AlN (wurtzite), Sc content 27.1% of cation sites, (0001) film at -1% biaxial strain, one quasi-random Al35Sc13N48 cell, uniform polarization reversal through the layered hexagonal structure by r2SCAN+rVV10 (remark: not checked against measurements) → switching barrier 348.3 meV per formula unit, energy of the reversed state relative to the start, with the dopants left in place 3.0 meV per formula unit